First-principles data

* Bi3O2S3 (I4/mmm): r²SCAN+rVV10 E_f -0.84 eV atom⁻¹
* BiPd2Te3 (P3m1): r²SCAN+rVV10 E_f -0.33 eV atom⁻¹
* indium rhodium fluoride InRhF6 (R-3): r²SCAN+rVV10 E_f -2.31 eV atom⁻¹
* Ga3Al intermetallic (Pm-3m): r²SCAN E_f 0.13 eV atom⁻¹
* cesium gold iodide CsAuI2 (Pnma): r²SCAN+rVV10 E_f -0.89 eV atom⁻¹
* calcium beryllium carbide CaBeC (P63/mmc): r²SCAN E_f 0.00 eV atom⁻¹
* Zr3Fe8Cd intermetallic (R3m): r²SCAN E_f -0.12 eV atom⁻¹
* PbGa2SiS6 (P1): r²SCAN+rVV10 E_f -0.78 eV atom⁻¹